Calculated properties

Q: What does evGW0@r2SCAN give for Rb2SnBr2Cl4 (I4/mmm)?
A: The theoretical band gap is 4.94 eV.

Task: estimate the r²SCAN result for the neutral Cu vacancy (site 4 of 4) in hexagonal Cu₃P (P-rich environment, 24 atoms per supercell).
Answer: defect formation energy -0.38 eV

Q: What does GGA-PBEsol give for W substituting for Sc in ScNiZn4 (Pmma) (1 in 4)?
A: The substitution energy is 2.80 eV.

Task: estimate the SG4 result for Pb on the As site (3-fold site) in MoNiAs (molybdenum nickel arsenide) (P-62m) (1 out of 9).
Answer: density of states within about 0.4 eV of the Fermi level 0.748 states/eV per atom

Task: estimate the GAM result for Ca₂SnS₃O (Pmc2₁).
Answer: mean electron mass 0.35 m_e

Q: What does HSE give for Al2InB3P3Sb3 (P31m)?
A: The bulk modulus is 90 GPa.

Q: What does GGA-PBEsol give for Cs substituting for Rb in Rb2NiBr5 (I4mm) (1 in 8)?
A: The net spin moment of the cell is 4 μB and the largest spin moment on one atom is 0.652 μB.

Task: estimate the PET-OMAD-S (machine-learned potential) result for Mg5Rh4Pd (P4/mmm).
Answer: volume 14.8 Å³/atom

Task: estimate the HSE result for a (100)-oriented slab of Ir-Ni compound IrNi₄ (t_film ≈ 8 Å, surface ∥ parent {310}_cubic).
Answer: density of states within about 0.2 eV of the Fermi level 0.247 states/eV per atom, spin polarisation near the Fermi level -3.82 % and largest spin moment on one atom 1.112 μB

Q: What does GGA-PBEsol give for Bi on the Sn site in La₃SnO₃ (lanthanum tin oxide) (C2/m) (1 out of 4)?
A: The substitution energy is -0.66 eV.

Task: estimate the r²SCAN result for AgInSnSe₄ (silver indium tin selenide) (Imma).
Answer: energy of formation -0.48 eV/atom

Q: What does HISS give for Pb on the Ga site in MnGaGe (manganese gallium germanide) (P4/nmm) (1 out of 8) (remark: doubtful)?
A: The net spin moment of the cell is 33.17 μB.

Q: What does r²SCAN give for the neutral O vacancy (next to 1 Ir and 5 Li) in Li₃IrO₄ (lithium iridium oxide) (P-1) (32 atoms/cell)?
A: The theoretical widest gap near the Fermi level is 0.833 eV and the theoretical gap between filled and empty levels is 0.000 eV.

Task: estimate the r²SCAN result for a neutral Pd vacancy in Ti2Pt2Pd (P4/mbm) (30-atom cell).
Answer: density of states within about 0.4 eV of the Fermi level 0.671 states/eV per atom

Task: estimate the DFT-LDA result for a neutral N interstitial in Sc2S (P63mc) (24-atom cell, Sc-rich) (remark: doubtful: it includes the strain energy of another functional's geometry).
Answer: defect formation energy -4.50 eV

Task: estimate the GGA-PBEsol result for RbLi₂BiCl₆ (rubidium lithium bismuth chloride) (R-3).
Answer: theoretical widest gap near the Fermi level 3.734 eV and theoretical gap between filled and empty levels 3.734 eV

Q: What does BEEF-vdW give for the (001) face of scheelite GdVO₄ (8.5 Å thin film)?
A: The net moment is 1.17 μB/atom.

Q: What does HSEsol give for Ti2Ni-type Hf₂Rh?
A: The density of states within about 0.4 eV of the Fermi level is 0.641 states/eV per atom.

Q: What does HSE give for Pb on the Mg site in MgY₃O (magnesium yttrium oxide) (R-3m) (1 out of 7)?
A: The substitution energy is -1.32 eV.

Task: estimate the HSE12 result for the (100) face of HfMoO₄ (hafnium molybdenum oxide) (Cmmm) (6.7 Å thin film).
Answer: largest spin moment on one atom 1.167 μB

Task: estimate the mBEEF result for the (100) surface of CaNiSb2 (P4/nmm) (6.5 Å film).
Answer: density of states within about 0.2 eV of the Fermi level 0.732 states/eV per atom

Task: estimate the GGA-PBEsol result for V3Ru5 (Pbam).
Answer: bulk modulus 287 GPa

Task: estimate the GGA-PBEsol result for the (100) face of Ta-Nb compound Ta₆Nb (C2/m) (5.1 Å thin film).
Answer: surface energy 2.86 J/m2

Task: estimate the DFT-LDA result for a neutral Ag-on-Pd antisite defect in Mg-Rh-Pd-Ag compound Mg₄RhPd₂Ag (R-3m) (32 atoms/cell).
Answer: density of states within about 0.4 eV of the Fermi level 0.400 states/eV per atom

Task: estimate the r²SCAN result for FeNbF6 (Fm-3m).
Answer: lattice constant a 7.994 Å

Task: estimate the HSE result for the (001) face of RbSmC₂O₆ (C2/c) (6.7 Å thin film).
Answer: net moment 0.50 μB/atom

Task: estimate the r²SCAN result for the Hf-Ir-Pd compound Hf₂IrPd (Cmcm).
Answer: lattice constant a 3.498 Å, lattice constant b 19.37 Å, lattice constant c 4.319 Å, density 14.88 g/cm³, mean distance to the nearest neighbour 2.682 Å and shortest distance between two atoms 2.644 Å

Q: What does HSE give for the Ca-Ir-Ga compound Ca₃Ir₂Ga (R-3c)?
A: The density of states within about 0.4 eV of the Fermi level is 0.414 states/eV per atom.

Q: What does rev-vdW-DF2 give for the (11-20) face of HfTiAsP (P-3m1) (3.6 Å thin film)?
A: The work function is 4.93 eV.

Q: What does GGA-PBEsol give for the neutral Te vacancy (next to 2 V and 1 Zr) in a sheet of Zr₂VTe₆ (zirconium vanadium telluride) (27 atoms/cell) (remark: doubtful)?
A: The net spin moment of the cell is 5.058 μB.

Task: estimate the r²SCAN result for Mg on the Ge site in tetragonal Cu₂CdGeSe₄ (1 out of 5).
Answer: lattice constant a 5.759 Å, lattice constant c 11.21 Å, mean distance from the doped site to its 4 nearest neighbours 2.534 Å and change in volume per atom 0.660 %

Q: What does GGA-PBEsol give for a neutral Sb-on-As antisite (site 3 of 3) in Al7As3Sb4 (R3m) (42-atom cell, from the pure elements)?
A: The defect formation energy is 0.50 eV.